Computed values

the study of a defect (r2SCAN+rVV10, against HSE06's band edges) predicts that interstitial H (Hᵢ) in PdSeS (space group P2₁, #4) has a defect formation energy E_f (E_F at midgap, most favorable chemical potentials) of 1.36 eV.
r²SCAN gives Sr₂ThIr₈PbGe₆Si₂ (space group P4/mmm, #123) an average volume per atom of 18 Å3/atom.